DFT results

Task: estimate the N12 result for tetragonal Co8 Fe2 Nb1 W1 (space group P-4m2) ((100) in-plane biaxial strain of +2.25%).
Answer: density of states within about 0.4 eV of the Fermi energy 1.423 states/eV per atom, electron spin polarization in an energy window around EF -50.98 % and highest spin moment of any atom 2.545 μB

Task: estimate the r2SCAN+D3(BJ) result for trigonal Cr2 Se8 Zr1 (space group P-3m1) (at the lattice parameters of ZrMo2Se8).
Answer: density of states within about 0.4 eV of the Fermi energy 0.634 states/eV per atom

Q: What does GGA-PBEsol give for cubic Cu1 O3 V1 (space group Im-3) ((001) in-plane biaxial strain of -1%)?
A: The density of states within about 0.4 eV of the Fermi energy is 0.507 states/eV per atom, the energy relative to the unstrained structure is 3.193 meV/atom and the avg. in-plane stress (+ = tension) is -4.956 GPa.

Task: estimate the DFT-LDA result for U2Co3Si (space group P63/mmc).
Answer: density of states within about 0.4 eV of the Fermi energy 1.592 states/eV per atom and highest spin moment of any atom 0.000 μB

Q: What does r²SCAN give for Fe5PtPdNi (space group Immm)?
A: The density of states within about 0.4 eV of the Fermi energy is 0.701 states/eV per atom, the electron spin polarization in an energy window around EF is -62.33 % and the highest spin moment of any atom is 2.993 μB.

Q: What does GGA-PBEsol give for triclinic Cu4 Nb1 Ti4 W3 (space group P-1) (under 2.5 GPa)?
A: The density of states within about 0.4 eV of the Fermi energy is 0.656 states/eV per atom.

Q: What does DFT-LDA give for C24H12Cl4N4O2S8 (space group P-1) (at 3 GPa)?
A: The density of states within about 0.4 eV of the Fermi energy is 0.069 states/eV per atom.

Task: estimate the DFT-LDA result for monoclinic Ca2 O8 V3 (space group C2/m) (+1.5% biaxial strain in (001), no Poisson relaxation).
Answer: density of states within about 0.4 eV of the Fermi energy 0.422 states/eV per atom, electron spin polarization in an energy window around EF 96.26 % and highest spin moment of any atom 1.104 μB

Q: What does rMS-RPBEl give for orthorhombic B4 Mo1 Nb1 Re1 V1 (space group Amm2) ((100) in-plane biaxial strain of -0.5%)?
A: The density of states within about 0.4 eV of the Fermi energy is 0.415 states/eV per atom.

Task: estimate the r²SCAN result for Sc3Ag3VTe8 (space group R-3m).
Answer: density of states within about 0.4 eV of the Fermi energy 0.362 states/eV per atom, electron spin polarization in an energy window around EF 30.29 % and highest spin moment of any atom 1.846 μB

Q: What does rev-vdW-DF2 give for trigonal S3 Se5 Ti3 V1 (space group P3m1) (+1.5% [1-100] uniaxial strain)?
A: The density of states within about 0.4 eV of the Fermi energy is 0.506 states/eV per atom, the electron spin polarization in an energy window around EF is -9.82 %, the highest spin moment of any atom is 0.716 μB, the energy relative to the unstrained structure is 1.607 meV/atom and the σ (uniaxial, tension positive) is 1.728 GPa.

Task: estimate the DFT-LDA result for orthorhombic Bi1 Sb3 Y4 (space group Pmmm).
Answer: density of states within about 0.4 eV of the Fermi energy 0.152 states/eV per atom

Q: What does DFT-LDA give for trigonal Co7 Cu5 (space group P3m1) (at the lattice parameters of Rh5Co7)?
A: The density of states within about 0.4 eV of the Fermi energy is 1.011 states/eV per atom, the electron spin polarization in an energy window around EF is -58.22 % and the highest spin moment of any atom is 1.623 μB.

Q: What does HSE12s give for monoclinic Co2 Lu4 Sn5 (space group C2/m)?
A: The density of states within about 0.4 eV of the Fermi energy is 0.390 states/eV per atom.

Task: estimate the r²SCAN result for rhombohedral Ba2 Ca1 O9 Ru3 (space group R-3m) (at the lattice parameters of Ba2SrRu3O9).
Answer: density of states within about 0.4 eV of the Fermi energy 0.589 states/eV per atom

Task: estimate the DFT-LDA result for Zr3Bi2Sn (space group Cmcm).
Answer: density of states within about 0.4 eV of the Fermi energy 0.856 states/eV per atom

Q: What does GGA-PBEsol give for tetragonal Nb2 O9 Pb3 Sn1 (space group P4/mmm) (under 1.5 GPa)?
A: The density of states within about 0.4 eV of the Fermi energy is 0.290 states/eV per atom.

Q: What does LDA+U give for tetragonal Gd1 Mg2 Pd1 (space group I4/mmm) (remark: doubtful: it relaxed to a cell whose proportions differ from the given one's by over 8%)?
A: The density of states within about 0.4 eV of the Fermi energy is 0.625 states/eV per atom and the highest spin moment of any atom is 7.046 μB.

Task: estimate the HSE12s result for monoclinic Ni2 Sc1 Y5 Zn4 (space group C2/m).
Answer: density of states within about 0.4 eV of the Fermi energy 0.546 states/eV per atom

Q: What does GGA-PBEsol give for tetragonal Co1 Pd4 (space group I4/m) (moments aligned ferromagnetically)?
A: The density of states within about 0.4 eV of the Fermi energy is 1.334 states/eV per atom, the electron spin polarization in an energy window around EF is -45.61 % and the highest spin moment of any atom is 2.121 μB.

Q: What does r2SCAN+SOC give for TaTi3Si4C8 (space group R3m) (at 2 GPa)?
A: The density of states within about 0.4 eV of the Fermi energy is 0.162 states/eV per atom.

Q: What does r²SCAN give for orthorhombic Cr1 Pd6 W1 (space group Pmm2)?
A: The density of states within about 0.4 eV of the Fermi energy is 0.744 states/eV per atom and the highest spin moment of any atom is 3.503 μB.

Q: What does MGGAC give for trigonal ordered Hf0.5Zr0.5CuGa (space group P-3m1)?
A: The density of states within about 0.4 eV of the Fermi energy is 0.599 states/eV per atom.

Task: estimate the OFR2 result for cubic Fe11 Ir4 Mn1 (space group Pm-3m) ((001) in-plane biaxial strain of +1.6%).
Answer: density of states within about 0.4 eV of the Fermi energy 0.816 states/eV per atom, electron spin polarization in an energy window around EF 12.64 %, highest spin moment of any atom 2.963 μB, energy relative to the unstrained structure 5.437 meV/atom and avg. in-plane stress (+ = tension) 4.581 GPa